Calculated properties

[DFT-LDA] Li3MgRh4Zn4 in Cm (remark: doubtful: it includes the strain energy of another functional's geometry): alloy formation enthalpy from the Amm2 parent compounds MgRhZn and LiRhZn = 18.10 meV/atom